DFT results

Compound	Symmetry	System	Functional	Remark	Result	measured
CaInMgSc	F4̄3m	hafnium incorporated on the scandium sublattice (Hf(Sc)), 1 in 8	r2SCAN	-	density of states within about 0.4 eV of the Fermi level 0.629 states/eV per atom	-
AlGe₂Pt₇	I4/mmm	-	r²SCAN+SOC	-	density of states within about 0.4 eV of the Fermi level 0.417 states/eV per atom	-
β-MoGe2	I4/mmm	-	AM05	-	density of states within about 0.4 eV of the Fermi level 0.250 states/eV per atom	-
Ca₃LaSn₁₂	P4/mmm	neutral missing tin atom (v(Sn)) (site 3 of 5), 32-atom cell	LDA	doubtful	density of states within about 0.4 eV of the Fermi level 0.481 states/eV per atom	-
AgAu₂	Fddd	-	HSE06	-	density of states within about 0.4 eV of the Fermi level 0.251 states/eV per atom	-
corundum-type vanadium sesquioxide	-	-	r²SCAN+rVV10	-	density of states within about 0.4 eV of the Fermi level 0.486 states/eV per atom; spin polarisation near the Fermi level 98.88 %; largest spin moment on one atom 1.653 μB	ordered moment = 1.2 μB (for V)
Au5In3	Cmcm	Pb substituting for In (7-fold site), 1 in 12	vdW-DF-C09	-	density of states within about 0.4 eV of the Fermi level 0.315 states/eV per atom	-
Mg9Si5	P63/m	Ca substituting for Mg (4-fold site), 1 in 18	HSEsol	-	density of states within about 0.4 eV of the Fermi level 0.045 states/eV per atom	-
BaLaPd₂Sb₂	P3̄m1	-	MVS	doubtful	density of states within about 0.4 eV of the Fermi level 0.326 states/eV per atom	-
Au₃Ba₂GeSn₄	P4̄m2	-	r²SCAN+D3(BJ)+SOC	-	density of states within about 0.4 eV of the Fermi level 0.355 states/eV per atom	-
MoRu3Si2	P4/mmm	-	r2SCAN	-	density of states within about 0.4 eV of the Fermi level 0.410 states/eV per atom	-
Ru2Rh3Co5	P3m1	-	PBEsol+SOC	-	density of states within about 0.4 eV of the Fermi level 1.234 states/eV per atom; largest spin moment on one atom 1.749 μB; largest orbital moment on one atom, in size 0.097 μB	-
vanadyl molybdate	P4/n	potassium incorporated on the molybdenum sublattice (K(Mo)), 1 in 4	PBEsol	doubtful	density of states within about 0.4 eV of the Fermi level 0.409 states/eV per atom; net spin moment of the cell 0.995 μB	-
La₂RhSi₃	P6/mmm	gallium incorporated on the silicon sublattice (Ga(Si)), 1 in 12	HSE06	-	density of states within about 0.4 eV of the Fermi level 0.373 states/eV per atom	-
Pt2In3	P-3m1	Fe substituting for In (6-fold site), 11.1% Fe	HSE12	-	density of states within about 0.4 eV of the Fermi level 0.235 states/eV per atom; spin polarisation near the Fermi level -16.52 %; net spin moment of the cell 3.669 μB; largest spin moment on one atom 3.615 μB	-
Ru2Al3	I4/mmm	Cu substituting for Al (next to 6 Al and 8 Ru), 1 in 15	PBEsol	-	density of states within about 0.4 eV of the Fermi level 0.388 states/eV per atom	-
AlRh₆V	P4/mmm	neutral interstitial hydrogen atom (Hᵢ), 32-atom cell	PBEsol	-	density of states within about 0.4 eV of the Fermi level 0.778 states/eV per atom	-
C₆Ta₃Ti₂W	P1̄	neutral missing tantalum atom (v(Ta)) (site 2 of 2), 24-atom cell	MS1	-	density of states within about 0.4 eV of the Fermi level 0.260 states/eV per atom	-
HfTiZr4N2	C2/m	-	LDA	-	density of states within about 0.4 eV of the Fermi level 0.708 states/eV per atom	-
IrRuScZr	Imm2	-	r²SCAN+SOC	-	density of states within about 0.4 eV of the Fermi level 0.315 states/eV per atom	-
NpSbSe	P4/nmm	iodine incorporated on the selenium sublattice (I(Se)), 1 in 8	PBEsol+SOC	-	density of states within about 0.4 eV of the Fermi level 1.794 states/eV per atom; net spin moment of the cell 27.77 μB; largest spin moment on one atom 3.437 μB; largest orbital moment on one atom, in size 3.332 μB	-
AuBi₆Pd₃Sb₂	R3̄	-	HSE06	-	density of states within about 0.4 eV of the Fermi level 0.369 states/eV per atom	-
La₂P₂Pd₅	P4/mmm	-	r2SCAN	-	density of states within about 0.4 eV of the Fermi level 0.284 states/eV per atom	-
CuGeSr	P6₃/mmc	neutral strontium self-interstitial (Srᵢ), 24-atom cell	HSE06	-	density of states within about 0.4 eV of the Fermi level 0.295 states/eV per atom	-